[r²SCAN+D4] BiTe₂O₅F (P2₁): ρ = 6.69 g/cm3
[r²SCAN+rVV10] LaSeCl (Pnma): εs = 17.4